rhombohedral Bi (space group R-3m, No. 166), (02-21) facet / r²SCAN+rVV10 / surface energy σ: 0.43 J m⁻² [experiment: Bi (phase not stated): mean surface energy 0.55 J/m² (523 K)]
orthorhombic Ga2LuPd (space group Cmcm, No. 63), (112) facet / r²SCAN+rVV10 / surface energy σ: 1.62 J m⁻²
monoclinic C3F2Nd6 (space group C2/m, No. 12), (001) facet / r²SCAN / surface energy σ: 0.53 J m⁻²
orthorhombic MgSe3Zn2 (space group Cmc2_1, No. 36), (310) facet / r²SCAN+rVV10 / surface energy σ: 0.52 J m⁻²
Zr4N5 (space group C2/m), (31-2) surface / r²SCAN / surface energy σ: 1.36 J m⁻²
cubic Ni3Sb4Zr3 (space group I-43d, No. 220), (211) facet, without spin polarization / r²SCAN (remark: may be polar) / surface energy σ: 1.34 J m⁻²
monoclinic Cu2SSe3SiZn (space group Cm, No. 8), (010) facet / r²SCAN / surface energy σ: 0.55 J m⁻²
orthorhombic CaMnO4Sn (space group Imma, No. 74), (121) facet / r²SCAN+U / surface energy σ: 0.98 J m⁻²
tetragonal HgMg2Se4Zn (space group I-42m, No. 121), (102) facet / r²SCAN+rVV10 / surface energy σ: 0.53 J m⁻²
L12 Fe3Pt (space group Pm-3m), (221) surface / r²SCAN / surface energy σ: 2.14 J m⁻²
Ti2WIn (space group Fm-3m), (210) surface / r²SCAN / surface energy σ: 2.22 J m⁻²
cubic Br6Cs2NaSb (space group Fm-3m, No. 225), (211) facet / r²SCAN+rVV10 / surface energy σ: 0.28 J m⁻²
orthorhombic GeNiTa (space group Pnma, No. 62), (210) facet, without spin polarization / r²SCAN / surface energy σ: 1.97 J m⁻²
monoclinic AgInMg2Se4 (space group Cm, No. 8), (31-3) facet / r²SCAN / surface energy σ: 0.44 J m⁻²
triclinic CrNbO14P4 (space group P1, No. 1), (011) facet / r²SCAN+U (remark: may be polar) / surface energy σ: 1.22 J m⁻²
monoclinic C8F4N2 (space group C2, No. 5), (010) facet / r²SCAN+rVV10 (remark: may be polar) / surface energy σ: 0.24 J m⁻²